| compound | space group | functional | result |
|---|---|---|---|
| Ni$_2$AuAl | Pmmn, No. 59 | DFT-r2SCAN | CIELAB lightness 78; a* value 1; color parameter b* 5; C* 5 |
| Tb$_7$FeI$_{12}$ | R$\bar{3}$, No. 148 | r²SCAN+rVV10 | μ_Fe (excl. 4f moments) -0.64 Bohr magnetons |
| Sc(NH$_3$)$_3$Cl$_3$ | P$\bar{1}$, No. 2 | r²SCAN+rVV10 | minimum nitrogen–hydrogen bond distance d$_{min}$ 1.02 Å; minimum scandium–nitrogen bond distance d$_{min}$ 2.26 Å; minimum hydrogen–chlorine bond distance d$_{min}$ 2.35 Å |
| trigonal LaScCu2Ge2 | P-3m1 | DFT-r2SCAN | resistivity–mean free path product along the worst axis 57.4 ×10⁻¹⁶ Ω m² |
| Na$_2$Co$_3$Cl$_8$ | R$\bar{3}$m, No. 166 | r²SCAN+U | formation energy -1.37 eV atom⁻¹ |
| MoO(P$_2$O$_7$) | Pnma, No. 62 | DFT-r2SCAN | n(Mo 4d) per atom summed over filled states 3.4; occupied Mo 4d band center relative to the valence band maximum -5.40 eV; n(P 3p) per atom summed over filled states 1.1; occupied P 3p band center relative to the valence band maximum -6.09 eV; n(O 2p) per atom summed over filled states 4.9; occupied O 2p band center relative to the valence band maximum -3.64 eV |
| CdAlI$_4$ | P$\bar{1}$, No. 2 | r²SCAN+rVV10 | formation energy -0.68 eV atom⁻¹ |
| CaNiRuGa$_2$ | I$\bar{4}$m2, No. 119 | DFT-r2SCAN | plasma energy 2.76 eV; RMS Fermi velocity 4.55 ×10⁵ m/s; product of resistivity and mean free path 30.7 ×10⁻¹⁶ Ω m²; smallest intraband plasma frequency 1.14 eV; maximum plasma energy ħω_p 3.29 eV; ρ × λ (best axis) 22.3 ×10⁻¹⁶ Ω m² |